DFT results

| formula | system | theory | remark | net charge on Hf from ground-state IAO population analysis [e] |
|---|---|---|---|---|
| orthorhombic-phase (100) Hf0.5Zr0.5O2 on top of a-SiO2 | Hf atom (bonded to 7 O at 2.03 to 2.57 Å; 3.7 Å from the defect's centre; 1.0 Å into the orthorhombic Hf0.5Zr0.5O2 from the interface) at an O vacancy with added 2 H (charge +4; 0.7 Å into the amorphous SiO2 from the interface) in a stack | hybrid DFT (HSE06) | one small model of the interface; the alloy is an ordered stand-in; the passivant doesn't stay bonded at the defect | 1.65 |
| Si(001)/SiO2/HfO2 stack | Hf atom (bonded to 5 O at 1.92 to 2.40 Å; 2.3 Å from the defect's centre; 0.6 Å into the amorphous SiO2 from the SiO2/HfO2 interface nearest the channel's lower face) at an O vacancy (charge +2; 2.6 Å into the amorphous SiO2 from the SiO2/HfO2 interface nearest the channel's lower face) in a stack | hybrid DFT (HSE06) | one small model of the interface; includes a wider rearrangement of the stack; atoms move off their sites | 1.66 |
| amorphous HfO2 on an amorphous InGa3Zn2O8 substrate | Hf atom (bonded to 1 F at 1.95 Å and 5 O at 1.98 to 2.40 Å; bonded to the added F; 0.6 Å into the amorphous HfO2 from the interface) at an O vacancy with added 2 F (charge 0; 1.4 Å into the amorphous InGa3Zn2O8 from the interface) in a stack | hybrid DFT (HSE06) | one small model of the interface; includes a wider rearrangement of the stack | 1.65 |
| amorphous HfO2 on an amorphous InGaZn4O7 substrate | Hf atom (bonded to 6 O at 1.91 to 2.41 Å; 4.2 Å from the defect's centre; 4.1 Å into the amorphous HfO2 from the interface) at an O vacancy with added H (charge +3; 5.1 Å into the amorphous HfO2 from the interface) in a stack | hybrid DFT (HSE06) | one small model of the interface; includes a wider rearrangement of the stack; atoms move off their sites; the passivant doesn't stay bonded at the defect; the defect has rebonded away from its first site | 1.54 |